Calculations on germanium replacing arsenic (site 4 of 6) in GaIn2As3 (P3m1) (16.7% Ge) with r2SCAN meta-GGA yield a computed gap between filled and empty levels of 0.000 eV.
Calculations on a neutral Se vacancy in CrSe2 (P63/mmc) (under +1% of biaxial strain in the (0001) plane, 24-atom cell) with rev-vdW-DF2 (remark: doubtful) yield a computed gap between filled and empty levels of 0.000 eV.
With HSE06@PBE, we obtain for a neutral Si vacancy in GeSiO4 (P21) (24-atom cell) a computed gap between filled and empty levels of 2.443 eV, a net spin moment of the cell of 4 μB and a largest spin moment on one atom of 0.592 μB.
With DFT (PBE), we obtain for phosphorus replacing germanium (next to 4 Ge) in SiGe7 (P-43m) (1 in 56) a computed gap between filled and empty levels of 0.000 eV.
Calculations on a neutral Sc-on-Al antisite in Sc2AlN3 (P-3m1) (24-atom cell) with DFT (PBE) yield a computed gap between filled and empty levels of 0.157 eV.
With DFT (PBEsol), we obtain for bismuth replacing ruthenium in pyrite-type ruthenium diselenide (1 in 8) a computed gap between filled and empty levels of 0.000 eV.
With rev-vdW-DF2, we obtain for antimony replacing tellurium (next to 3 Ge and 3 Sc) in Sc2Ge2Te5 (P-3m1) (20% Sb) a computed gap between filled and empty levels of 0.000 eV.
Calculations on a neutral hydrogen interstitial in Ag5O6I (R-3c) (24-atom cell) with DFT-LDA yield a computed gap between filled and empty levels of 0.000 eV.